DFT results

At the r2SCAN+rVV10 and r2SCAN level, In5P3S3 (space group Pmm2) shows an elastic constant (C11) of 94.3 GPa, an elastic constant (C12) of 14.5 GPa, an elastic constant (C13) of 31.5 GPa, an elastic constant (C22) of 85.2 GPa, an elastic constant (C23) of 30.5 GPa and an elastic constant (C33) of 55.7 GPa. At the DFT-r2SCAN level, orthorhombic Ca<sub>2</sub>Al<sub>2</sub>O<sub>5</sub> (space group Ima2, orthorhombic) shows an elastic constant (C44) of 73.7 GPa, an elastic constant (C55) of 97.3 GPa and an elastic constant (C66) of 108 GPa. At the r2SCAN+rVV10 and r2SCAN level, rhombohedral ordered CdTe<sub>0.25</sub>Se<sub>0.75</sub> (space group R3m, rhombohedral) shows an elastic constant (C11) of 74.3 GPa, an elastic constant (C12) of 40.8 GPa, an elastic constant (C13) of 36.7 GPa, an elastic constant (C33) of 78.6 GPa, an elastic constant (C44) of 12.0 GPa and an elastic constant (C14) of 6.1 GPa. According to r2SCAN+rVV10 and r2SCAN, monoclinic AgAlP<sub>2</sub>Se<sub>6</sub> (space group C2, monoclinic) has an elastic constant (C46) of -1.2 GPa. According to DFT-r2SCAN, chalcopyrite BeGeN<sub>2</sub> has an elastic constant (C11) of 337 GPa, an elastic constant (C12) of 142 GPa, an elastic constant (C13) of 142 GPa, an elastic constant (C33) of 362 GPa, an elastic constant (C44) of 207 GPa and an elastic constant (C66) of 205 GPa. According to r2SCAN+U and HSE06, monoclinic CaLaCrTaO<sub>6</sub> (space group Pc, monoclinic) has an elastic constant (C44) of 69.2 GPa, an elastic constant (C55) of 58.1 GPa, an elastic constant (C66) of 86.3 GPa, an elastic constant (C15) of -17.1 GPa, an elastic constant (C25) of -10.5 GPa and an elastic constant (C35) of 5.0 GPa. According to r2SCAN+rVV10 and r2SCAN, MgGa2Se4 (space group I-4) has an elastic constant (C11) of 57.8 GPa, an elastic constant (C12) of 25.7 GPa, an elastic constant (C13) of 35.2 GPa, an elastic constant (C33) of 58.2 GPa, an elastic constant (C44) of 33.5 GPa and an elastic constant (C66) of 26.7 GPa. According to r2SCAN+rVV10 and r2SCAN, hexagonal BaAgSb (space group P-6m2, hexagonal) has an elastic constant (C11) of 106 GPa, an elastic constant (C12) of 35.4 GPa, an elastic constant (C13) of 23.0 GPa, an elastic constant (C33) of 60.4 GPa and an elastic constant (C44) of 25.2 GPa. At the r2SCAN+rVV10 and r2SCAN level, monoclinic Ba<sub>2</sub>GeS<sub>5</sub> (space group Cm, monoclinic) shows an elastic constant (C44) of 10.2 GPa, an elastic constant (C55) of 11.6 GPa, an elastic constant (C66) of 14.0 GPa, an elastic constant (C15) of -2.3 GPa, an elastic constant (C25) of -1.5 GPa and an elastic constant (C35) of 10.1 GPa. At the r2SCAN+rVV10 and r2SCAN level, rhombohedral YBiTe<sub>3</sub> (space group R3m, rhombohedral) shows an elastic constant (C11) of 67.1 GPa, an elastic constant (C12) of 18.1 GPa, an elastic constant (C13) of 16.4 GPa, an elastic constant (C33) of 42.4 GPa, an elastic constant (C44) of 18.7 GPa and an elastic constant (C14) of -7.9 GPa. According to DFT-r2SCAN, orthorhombic SrZnO<sub>2</sub> (space group Pna2<sub>1</sub>, orthorhombic) has an elastic constant (C44) of 31.4 GPa, an elastic constant (C55) of 20.8 GPa and an elastic constant (C66) of 16.7 GPa. At the r2SCAN+rVV10 and r2SCAN level, orthorhombic AlAsS<sub>4</sub> (space group I222, orthorhombic) shows an elastic constant (C11) of 126 GPa, an elastic constant (C12) of 0.1 GPa, an elastic constant (C13) of 7.3 GPa, an elastic constant (C22) of 12.5 GPa, an elastic constant (C23) of 10.7 GPa and an elastic constant (C33) of 14.3 GPa.